NaAg3ZrSe3S (R3m) by PBEsol → speed of sound (longitudinal, polycrystalline) 3.203 km/s, S-wave velocity of the polycrystalline material 1.519 km/s, Debye temperature (elastic) 171.6 K
fluorite-type FeSi2 by PBEsol+DMFT → maximum PM-phase persistent d-shell moment 0.289 μB, max. d-shell μ_inst 1.602 μB, mass enhancement m*/m 1.333